Calculated properties

a free-standing (111) film of 5 cation layers cut from polar orthorhombic (Pca21) Hf0.5Zr0.5O2, polar axis c, Hf and Zr in alternate planes, with 3 H2O taken up on each face per 45 Å² cell by one-shot HSE06 on r2SCAN+rVV10 orbitals and geometries (remark: this method missed its lab check; sensitive to the arrangement of H; the k-mesh can miss a band edge) => ionisation energy (from the bulk band edge, polarization's positive face) 6.42 eV, ionisation energy (from the bulk band edge, polarization's negative face) 8.21 eV
Pbcn-phase Hf0.5Zr0.5O2 with Si substituting 3.12% of the cations, stress-free, Zr16Hf15SiO64 SQS supercell, one configuration by r2SCAN+rVV10 => mean Bader charge of Si 3.31 e, mean Bader charge of Hf 2.74 e, mean Bader charge of Zr 2.70 e, mean Bader charge of O -1.37 e
aqueous conversion of [Bi(NH3)2(OH)(H2O)3]²⁺ (roughly octahedral, singlet) to [Bi(NH3)2(OH)(H2O)]²⁺ (seesaw, singlet), balanced with H2O(l) by r2SCAN-D4/SMD//B3LYP-D4 with no outer waters (remark: not checked against measurements) => standard Gibbs energy change at 25 °C 4.2 kJ/mol
anatase cell of 8 TiO2 units in which aluminum replaces 2 of the titanium atoms and 1 oxygen atom is missing, lowest arrangement found, (101) film at 0% biaxial strain, space group P-1, the ideal anatase cell's axes by r2SCAN+rVV10 (remark: not checked against measurements; the anatase cell is partly reconstructed; for one orientation of the dopants) => lattice constant a 3.404 Å, lattice constant b 3.623 Å, lattice constant c 10.292 Å, volume per formula unit 30.91 Å³, largest deviation of a cell angle from 90° 12.5 degrees
Nb on Zr's site in free-standing monolayer 1T-ZrS2 by HSE06 => most stable charge with Fermi level in mid gap 1 e, highest stable charge 1 e, lowest stable charge -1 e
bare Cu(111) slab, reaction Ru(EtCp)2 → C14H17Ru* + H* (by C-H scission; Ru(EtCp)2 = bis(ethylcyclopentadienyl)ruthenium) at a full inhibitor layer of hexafluoroacetylacetone (enol) (bound by Hhfac → C5HO2F6* + ½ H2; 2.7 per nm²), less one molecule per cell,, 1.48 nm² slab cell, gas phase at 10 Pa by transition-state theory on optB88-vdW//r2SCAN+rVV10 (remark: not checked against measurements; an unconfirmed saddle; the inhibitors move aside, over an unknown barrier; with estimated vibrations) => Arrhenius activation energy of the reaction from the adsorbed state (250 °C) 1.71 eV, log10 of the rate constant of the reaction from the adsorbed state in s⁻¹ (250 °C) -2.6, log10 of the reverse rate constant in s⁻¹ (250 °C) 3.0, log10 of the reaction probability per collision (250 °C) -7.3
diamond cubic Si (Fd-3m), Ag on Si's site next to interstitial H, charge +1, spin 1/2, about C1 symmetry, nucleus: Si with 4 Si at 2.36 to 2.37 Å, 3.76 Å from the atom with the most spin by PBEsol on HSE06 geometries => net spin on the atom (in its Voronoi cell) 0.028 electrons
gas-phase dissociative ionization e⁻ + ZnMe(OtBu) → Zn(OtBu)⁺ + CH3 + 2 e⁻ by B2GP-PLYP-D3(BJ)//ωB97X-D3(BJ) (remark: not checked against measurements) => thermochemical threshold energy at 0 K 11.14 eV
wet-etch step in which HCl in water breaks the Ta-O bond of the Ta2O5 cluster model TaO(OH)2-OTaO(OH)2, pathway with the new ligand coordinating to the metal first, 3 additional explicit waters, preformed etchant complex at 1 mol/L by ωB97M-V/SMD//B3LYP-D4 (remark: this method missed its lab check; no saddle was found, so a constrained structure stands in for it; includes the metal's uptake of water; the metal may hold too few waters; forms with a further bridge, which can be much lower, were left out) => Gibbs energy of the second transition state relative to the separated reactants (Ta-O breaks, 25 °C) -56.0 kJ/mol
amorphous TiO2 surface bearing 4.1 OH groups per nm², reaction [C5H5N]H* + HfCl4 → [C5H5N]HfCl3* + HCl at a full inhibitor layer of pyridine (bound by pyridine + H* → C5H6N*; 1.4 per nm²), 1.46 nm² of surface per supercell by rev-vdW-DF2//r2SCAN+rVV10 (remark: not checked against measurements; one patch of a glass that a learned potential made; the reference layer relaxed to a lower form) => reaction energy (from the separated reactants to the separated products) -0.81 eV
atomic Si adsorbed on the Ni/Si-terminated (010) facet of NiSi (structure type MnP), non-reconstructed surface by PBEsol + transition-state theory with r2SCAN vibrations (remark: the same calculation in r2SCAN missed its lab check on pure metals' adatoms; its lowest form is Si on Ni's site plus Ni adatom; this ideal face wouldn't be stable in equilibrium) => log10 of the defect's own diffusion coefficient in cm²/s at 300 °C (across [100]) -9.8
isolated neutral Ti–Sb diatomic system, most stable electronic state found within the spin-unrestricted approach by scalar-relativistic Hartree-Fock (remark: unlike r2SCAN's) => net number of unpaired spins (0.5 Å apart) 3, net number of unpaired spins (1.1 Å apart) 3, net number of unpaired spins (2 Å apart) 3
a-SiBCN containing 8 at.% H (Si28B24N54C8H10 cell), reaction Si-C + H2O → Si-OH + H-C of one molecule with one Si-C bond, site-averaged over 3 representative bonds by PBE0-D3(BJ) on r2SCAN+rVV10 geometries (remark: barely checked against measurements; the glass is a bond-switching model; this glass's gap and easiest reactions may be those of defects; probably about 0.2 eV too low, to judge by coupled cluster on molecules; many such bonds gave no path; at some sites the attacked bond doesn't fully break) => transition-state energy (relative to the free gas and the empty glass) 2.79 eV, activation barrier (from the molecule's lowest state beside the bond) 1.87 eV
gas-phase reaction PBr3 → PBr2 + Br by ωB97M(2)//PBE0-D3(BJ) => bond dissociation enthalpy at 298 K 251.5 kJ/mol
(0001) face of beta-Si3N4 carrying 6.0 NH2 sites and 6.0 NH sites per nm², band of the rock of NH2 bonded to Hf and Si (mixed with the twist of NH2 bonded to Hf and Si; one mode per cell) at the reacting site before the step N-HfCl3* + NH3 → N-HfCl2(NH2)* + HCl (earlier: HfCl4 binds at N-H and loses Cl as HCl), computational cell 1.5 nm² in area by rev-vdW-DF2 (remark: such values missed their lab check in r2SCAN+rVV10; less sure, as it couples to atoms that were held) => harmonic wavenumber 831 cm-1
Mo(NMe2)4 adsorbed on Co(0001), with a full layer of H in fcc hollows, molecularly adsorbed at 1.19 per nm² by r2SCAN+rVV10 => deformation energy of the surface 0.01 eV, deformation energy of the adsorbate 0.03 eV, interaction energy of the deformed adsorbate and surface -1.23 eV, nonlocal dispersion term of the adsorption energy -0.67 eV
F-transfer step from adsorbed Al(CH3)2F to the Rh(211) surface, Al(CH3)2F* → Al(CH3)2* + F* by RPBE//rev-vdW-DF2 (remark: the barrier may be far too high, as the path may not begin at the reactant's lowest pose) => activation barrier from the adsorbed reactant 1.18 eV, energy of the transition state relative to the gas-phase reactant -0.12 eV
clean surface of InGaZnO4 in the amorphous phase, surface O atom (bonded to 2 Zn, and to Al of the adsorbate; 1.5 Å below the adsorbate-free surface's top heavy atom) beside the adsorbed product of the step AlMe2* → AlMe* + Me* (earlier: AlMe3 monomer dissociates at its bond to Me), adsorbed at a surface density of 0.86 × 10¹⁴ per cm² by HSE06 ΔSCF on r2SCAN+rVV10 geometries (remark: its lab check passed, but had no case like this; one small patch, and a learned potential made the glass; the product may have lower forms) => core-level O 1s binding energy (from the vacuum level of the adsorbate-free surface, calibrated to one measured line) 536.36 eV, core-level O 1s binding-energy shift (relative to the substrate's own line) 0.31 eV
surface dissociation step BBB* + * → B2* + B* on Al/Co-terminated CoAl(110) by r2SCAN+rVV10//rev-vdW-DF2 (remark: not checked against measurements; the surface itself rearranges; the slab's lower magnetic state isn't used) => reaction energy (each species adsorbed separately) 0.73 eV
tetragonal polymorph of HfO2 (P42/nmc) with zirconium replacing 75% of the host cations, stress-free, Zr24Hf8O64 SQS supercell, one configuration by r2SCAN+rVV10 => effective coordination number of Zr 6.7, mean bond length of Zr 2.155 Å, effective coordination number of Hf 6.6, mean bond length of Hf 2.143 Å, effective coordination number of O 3.3, mean bond length of O 2.152 Å
isolated neutral Ne–Ir diatomic system, most stable electronic state found, E = 0 for the dissociated atoms by scalar-relativistic PBE0 (remark: not checked against measurements) => interaction energy (0.25 Å apart) 7366.8 eV, interaction energy (0.3 Å apart) 4712.1 eV, interaction energy (0.35 Å apart) 3145.2 eV, interaction energy (0.4 Å apart) 2186.6 eV, interaction energy (0.45 Å apart) 1564.7 eV, interaction energy (0.5 Å apart) 1137.4 eV
IrSi (Pnma, no. 62), stoichiometric composition by PBEsol + transition-state theory with r2SCAN vibrations (remark: the same calculation in r2SCAN missed its lab check on diffusion in compounds; the perfect crystal would probably distort at 0 K; a lower path may exist; the crystal distorts easily, so it may depend on the cell; may not be converged with the cell's size) => Arrhenius activation energy at 300 °C of the net-transport (not tracer) diffusivity of Ir (along a) 4.03 eV, log10 of the net-transport (not tracer) diffusivity of Ir in cm²/s at 100 °C (along a) -57.1, log10 of the net-transport (not tracer) diffusivity of Ir in cm²/s at 300 °C (along a) -38.1, log10 of the net-transport (not tracer) diffusivity of Ir in cm²/s at 400 °C (along a) -32.8
cyclo[C(CH2CH3)(SiI)CHCHCHCH]* on Si-terminated CoSi2(111) by optB88-vdW//rev-vdW-DF2 (remark: the same calculation in rev-vdW-DF2 missed its lab check) => formation energy (against CH4(g), SiH4(g), HI(g) and H2(g)) 4.99 eV
antipolar orthorhombic (Pbca) HfO2 with Ga on 12.5% of the cation sites and Nb on 12.5% of the cation sites, stress-free, one quasi-random Hf24Ga4Nb4O64 cell by r2SCAN+rVV10 (remark: not checked against measurements) => energy relative to the polar Pca21 phase 10.0 meV per formula unit